Simulation summary

DFT-PBEsol predicts that La₂FeAlSe₆ (No. 225) has a volume of 22.3 Å³ per atom.
MEAM (force field) predicts that Mn₂CoNi₃ (No. 65) has a volume of 11.4 Å³ per atom.
GFN1-xTB (tight binding) gives NbPtS₂Se₂ (No. 6) (at 4 GPa) (remark: doubtful: it relaxed to a cell whose proportions differ from the given one's by over 8%) a volume of 16.0 Å³ per atom.
rVV10 predicts that C₃I₃P₃ (No. 167) (at 3 GPa) has a volume of 24.0 Å³ per atom.